Simulation summary

[PBE+D3] rhombohedral SnZnSe2 [R3m, rhombohedral], 2D sheet, 1 layer (remark: doubtful): EA = 4.93 eV
[GGA-PBE] antiferrodistortive STO (100) surface, 11.0 Å film: EA = 3.70 eV [experiment: SrTiO3 (Pm-3m): electron affinity 3.9 eV]
[PBE0@PBE] orthorhombic Ga2AlAs3 (010) surface [Imm2, orthorhombic], 18.3 Å film: EA = 3.53 eV
[optB88-vdW] orthorhombic ordered W0.5Mo0.5Se2 [Pmma, orthorhombic], 2D sheet, 4 layers: EA = 4.07 eV
[rev-vdW-DF2] orthorhombic ordered Ge0.25Si0.75 (010) surface [Imm2, orthorhombic], 19.2 Å film, hydrogen-capped: EA = 3.79 eV
[r²SCAN+D3(BJ)] rhombohedral ordered InTe0.5Se0.5 [R3m, rhombohedral], 2D sheet, 1 layer (remark: doubtful): EA = 4.32 eV
[GGA-PBE] CuPt-type In0.5Al0.5P (11-20) surface, 6.1 Å film: EA = 4.78 eV
[RPBE] rhombohedral WSSe [R3m, rhombohedral], 2D sheet, 2 layers (remark: doubtful): EA = 3.15 eV
[r²SCAN] orthorhombic InGa2As3 (010) surface [Cmc21, orthorhombic], 7.1 Å film: EA = 3.80 eV
[GGA-PBEsol] monoclinic KLaC2O6 (010) surface [Cm, monoclinic], 7.8 Å film: EA = 2.19 eV
[GGA-PBE] alpha-HGaO2 (010) surface, 7.4 Å film: EA = 4.01 eV
[GGA-PBE] orthorhombic InAl2P3 (010) surface [Imm2, orthorhombic], 17.8 Å film: EA = 4.48 eV